Computed values

crystal & case & functional & remark & result \\
\hline
MoH2(cyclo[CCHCHCHCH])Cp adsorbed on Mo(111) & - & RPBE//rev-vdW-DF2 & the same calculation in rev-vdW-DF2 missed its lab check & E_f [reference phases: Mo(s), CH4(g), H2(g)] 10.37 eV \\
the gas-phase dissociative ionization e⁻ + Zn(GeH3)Cl → ZnCl⁺ + GeH3 + 2 e⁻ & - & B2GP-PLYP-D3(BJ)//ωB97X-D3(BJ) & not checked against measurements & thermodynamic energy threshold E_thr at 0 K 11.90 eV \\
low-density amorphous structure of InGaZnO4 at 5.53 grams per cubic centimetre & O atom (bonded to 3 Ga at 1.85 to 1.92 Å), pristine, quenched model 8 & r2SCAN with semicore states & such values missed their lab check; a learned potential made the glass & ¹⁷O C_Q 5.36 MHz \\
monoclinic (P21/c) Hf0.5Zr0.5O2 with Ba on 6.25% of the cation sites and compensating vacancies on 3.12% of the O sites & clamped to the polar phase's (001) plane at -2% biaxial strain, in its own lowest orientation, one quasi-random Hf15Zr15Ba2O62 cell & r2SCAN+rVV10 & - & average effective coordination number of O 3.2; mean bond length at O sites 2.115 Å \\
an O vacancy in amorphous Ga-Zn oxide (Ga:Zn = 5:1) & mean over samples & r2SCAN + transition-state theory & a learned potential made the glass; not checked against measurements & activation energy of the defect's diffusivity at charge +2, 100 to 400 °C 1.60 eV \\
In-Ga-Zn oxide (amorphous, 1:4:1 metal atomic ratio) & Ga atom (bonded to 4 O at 1.83 to 1.89 Å) (the 2nd highest in coupling of 3 such), pristine, quenched model 2 & r2SCAN with semicore states & such values missed their lab check; a learned potential made the glass & ⁷¹Ga NMR quadrupolar coupling parameter C_Q 14.7 MHz \\
Cu segregated to the coincidence interface between Ru(0001) and O-terminated alpha-quartz SiO2(0001) & solute coverage 1 atom per 0.82 nm², 13:4 coincidence cell, 13.9° rotation, SiO2 strained -0.9% and -0.9% & DFT (PBEsol) & not checked against measurements; an idealized interface, with no sites tried inside the SiO2 & solute binding energy at the most stable site relative to a substitutional site in bulk Ru, negative if bound -0.99 eV \\
H2O2 on am-HfO2 with a surface OH concentration of 6.7×10¹⁴ cm⁻² & molecular adsorbate, areal density 0.84 nm⁻² & ωB97M-V//r2SCAN+rVV10 & not checked against measurements; one small patch, and a learned potential made the glass & Ead (negative values indicate attraction to the surface) -1.22 eV \\
a-Al2O3 (7.2 F/nm²) & Al atom (bonded to 2 C, and to F of the surface) of intact adsorbed AlMe3, areal coverage of 0.90 per square nanometer & r2SCAN on r2SCAN+rVV10 geometries & one small patch, and a learned potential made the glass; the surface is metastable, as it has a lower form; partly dissociated, with a bond stretched by over 18%; at best metastable, as a reacted form is lower; a bond of the surface opens & net Bader charge of the aluminum atom in the ground state 2.32 e; Bader atomic charge q(Al) in the core-hole final state, hole charge counted 2.36 e; Bader electrons gained by the adsorbate upon core-hole creation (overestimates the charge transfer) 0.13 \\
the reaction CH3C(CH2)C(CH3)CH3* → dmbd* + H* on Ru(0001) & dmbd: 2,3-dimethylbutadiene & harmonic transition-state theory on RPBE//rev-vdW-DF2 & - & log10 of the forward rate constant in s⁻¹ at 200 °C 10.7; log10 of the forward rate constant in s⁻¹ at 300 °C 11.0; log10 of the forward rate constant in s⁻¹ at 400 °C 11.3; log10(k_rev/s⁻¹) at 300 °C, per site at unit coverages 5.1 \\
CH3NH2* ⟶ CH3NH* + H* at the Si-terminated (011) facet of PtSi (lattice constants b < a < c) & - & optB88-vdW//rev-vdW-DF2 & the same calculation in rev-vdW-DF2 missed its lab check & activation barrier relative to the adsorbed reactant 0.92 eV; ETS − E(gas-phase reactant) -0.57 eV \\
bare W(110) & reaction Ru(EtCp)2 → C14H17Ru* + H* (by C-H scission; Ru(EtCp)2 = bis(ethylcyclopentadienyl)ruthenium) at a full inhibitor layer of (dimethylamino)trimethylsilane (bound by SiMe3(NMe2) → SiC5H14N* + ½ H2; 2.0 per nm²), less one molecule per cell,, 1.48 nm² cell, gas at 10 Pa & transition-state theory on rev-vdW-DF2//r2SCAN+rVV10 & not checked against measurements; other bonds change too; with estimated vibrations & log10 of the reverse rate constant in s⁻¹ at 250 °C 4.0; log10 γ (γ = reaction probability per collision) at 250 °C 0.0 \\